First-principles data

Crystal & Space group & System & Functional & Remark & Relative volume variation [%] \\
\hline
Mn2PCl & R-3m & at 1.5 GPa & GGA-PBE & - & -2.524 \\
LuTiSeO6 & P312 & at 12 GPa & GGA-PBE & - & -6.861 \\
Ba2CuTeSe6 & I4/m & at 0.5 GPa & r²SCAN & - & -1.150 \\
Ru2Nb3N5 & R-3m & at 12 GPa & GGA-PBE & - & -4.140 \\
SrAl2ZrO6 & P4/mmm & at 4 GPa & r²SCAN & - & -1.788 \\
hcp Cd & P63/mmc & at 4 GPa & GGA-PBEsol & - & -5.595 \\
γ-TiH & P4_2/mmc & at 5 GPa & LDA & - & -3.257 \\
In2GaNAs2 & P3m1 & at 6 GPa & GGA-PBE & - & -8.607 \\
C5Si7 & P3m1 & at 6 GPa & GGA-PBEsol & doubtful: the k-mesh, or the interpolation on it, may be too coarse & -3.543 \\
Ti3V2CN4 & R3m & at 9 GPa & GGA-PBEsol & - & -2.701 \\
SrAl2SnO6 & I-42m & at 6 GPa & r²SCAN & - & -3.073 \\
Ge2SSe & R-3m & at 4 GPa & GGA-PBE & - & -5.577 \\
CdGeNAs & P3m1 & at 2 GPa & GGA-PBE & - & -2.689 \\
Pb2SnTiO6 & P4/mmm & at 12 GPa & GGA-PBEsol & - & -5.778 \\
LaScO3 & P3m1 & at 4.5 GPa & r²SCAN & - & -3.368 \\
FeGa2Te4 & P-42m & at 6 GPa & GGA-PBE & - & -13.19 \\